Calculated properties

We ran r²SCAN+rVV10 on S5TeY4 in C2 and found that its bulk modulus is 70 GPa.